## ScCo2 [Fd-3m]
SCAN results
density of states within about 0.4 eV of the Fermi level: 0.823 states/eV per atom
spin polarisation near the Fermi level: -43.25 %
largest spin moment on one atom: 1.425 μB

## WZrTe8 [P422, no. 89]
PET-OMat-S (machine-learned potential) results
volume: 30.4 Å³/atom